Calculated properties

According to r²SCAN molecular dynamics, one impact of a neutral 25 eV Ne atom on Cl-terminated Si(100)-(2×1) (one Cl per dimer atom) (incident at 0° to the surface normal, trajectory 1.91 Å and 0.14 Å from two Si atoms at depths of 1.2 Å and 2.5 Å below the top respectively, 0 K slab) (remark: not checked against measurements; the slab is thin for this impact; one trajectory, not a mean) has a Ne kinetic energy after reflection of 0.19 eV, a final-to-initial energy ratio of scattered Ne of 0.8 %, a final polar angle of the scattered Ne atom relative to the surface normal of 9 ° and a lab-frame scattering angle of reflected Ne w.r.t. its incident direction of 171 °.